DFT results

With LAK, we obtain for the (100) surface of Al3PSb2 (#44) (8.4 Å film) an electron affinity of 4.04 eV. With DFT-PBEsol, we obtain for a (10-10) film of InSb (about 12 Å thick, with Bi for the outermost Sb) an electron affinity of 3.76 eV. With DFT-PBE, we obtain for the (11-20) surface of ordered NaTa0.5Nb0.5O3 (#148) (8.3 Å film) an electron affinity of 3.90 eV. With DFT-PBEsol, we obtain for the (001) surface of BaH2 (#62) (3.9 Å film) an electron affinity of 1.31 eV. Calculations on Hf at the Zr position (next to 4 S and 4 Se) in a sheet of ZrSeS2 (1 in 8) with HSE06@PBE (remark: doubtful) yield an electron affinity of 4.29 eV. Calculations on the (0001) surface of α-quartz GeO2 (#152) (9.4 Å film) with HSE06@PBE yield an electron affinity of 4.59 eV. Calculations on the (100) surface of orthorhombic SrZrO3 (#62) (8.7 Å film) with DFT-r2SCAN yield an electron affinity of 2.02 eV. Calculations on a sheet of PdPt2SeS5 with DFT-PBEsol (remark: doubtful) yield an electron affinity of 4.86 eV. With DFT-PBEsol, we obtain for the (100) surface of PbSnOF2 (Pmmn) (8.0 Å film) an electron affinity of 3.30 eV. With DFT-PBEsol, we obtain for the (11-20) surface of KBiS2 (#166) (12.3 Å film) an electron affinity of 2.71 eV. Calculations on the (100) surface of LaCuOS (#129) (8.0 Å film) with DFT-PBE yield an electron affinity of 2.30 eV. With HSEsol, we obtain for the (001) surface of ZrTiO4 (P2/c) (10.3 Å film) an electron affinity of 3.50 eV.